r²SCAN run on amorphous InGaZnO4 (cooled at 3 K/ps), O atom (bonded to 1 In, 1 Ga and 2 Zn; 3.48 Å from the defect) at interstitial H (charge -1; as a hydroxyl; nearest metals Zn at 2.3 Å, Zn at 2.5 Å, In at 2.6 Å, In at 2.6 Å and Ga at 3.0 Å) (remark: such values missed their lab check; a learned potential made the glass; it may ionize in a larger cell; metals trap two of the electrons, and in HSE06 such forms are almost never as stable as charge +1) finished: oxygen-17 quadrupolar coupling C_Q = -4.19 MHz, EFG asymmetry parameter η = 0.36
LAK on r²SCAN geometries run on amorphous In-Ga-Zn oxide (In:Ga:Zn = 3:1:1), O atom (bonded to 1 In, 1 Ga and 2 Zn; to 1 In, 1 Ga and 1 Zn without the defect; 2.78 Å from the defect) at an O vacancy (charge +2; the missing O was bonded to 2 In and 2 Zn; nearest metals Zn at 2.2 Å, In at 2.4 Å, In at 2.5 Å, Zn at 2.7 Å and Ga at 3.4 Å) (remark: such values missed their lab check; a learned potential made the glass) finished: oxygen-17 quadrupolar coupling C_Q = -2.45 MHz
r²SCAN run on amorphous In-Zn oxide (In:Zn = 1:2), O atom (bonded to 2 In and 2 Zn; 2.94 Å from the defect) at an O vacancy holding two H (charge +2; as one H on metal and a hydroxyl; the missing O was bonded to 2 In and 2 Zn; nearest metals Zn at 1.9 Å, In at 2.0 Å, In at 2.3 Å, Zn at 3.0 Å and Zn at 3.5 Å) (remark: such values missed their lab check; a learned potential made the glass; the sign means little, as η is near 1) finished: oxygen-17 quadrupolar coupling C_Q = -2.83 MHz, EFG asymmetry parameter η = 0.96
r²SCAN run on non-crystalline In–Ga–Zn oxide with [In]:[Ga]:[Zn] = 1:2:1, O atom (bonded to 2 In and 2 Ga; 2.57 Å from the defect) at an O vacancy (charge 0; the missing O was bonded to 3 In and 1 Ga; nearest metals In at 1.3 Å, Ga at 2.0 Å, In at 2.4 Å, In at 2.5 Å and Zn at 3.1 Å) (remark: such values missed their lab check; a learned potential made the glass) finished: oxygen-17 quadrupolar coupling C_Q = 1.93 MHz, EFG asymmetry parameter η = 0.19